crystal  symmetry  system  method  calculated band gap E_g [eV]
triclinic C17H15AsO4  P1, triclinic  -  MS-PBEl  3.18
orthorhombic Cs2SeS2  Cmc2_1, orthorhombic  -2% [001] uniaxial strain  M06-2X  4.43